Computed values

With r2SCAN+rVV10, we obtain for N/1T-SnS2 monolayer (single adatom) (remark: not checked against measurements; one such structure, met by chance) an adsorption energy from the free atom, once it has entered or rearranged the surface of -2.460 eV.